chromium manganese arsenide (Cr2Mn3As3) (I4/mmm)
functional: r²SCAN
incompressibility: 68 GPa

cesium copper oxide (Cs3Cu5O4) (C2/m)
functional: r²SCAN
incompressibility: 22 GPa

CaO2 (calcium dioxide) (Pa-3)
functional: r²SCAN+rVV10
incompressibility: 104 GPa

Pb4Sn2TaSbO13 (P21)
functional: r²SCAN
incompressibility: 132 GPa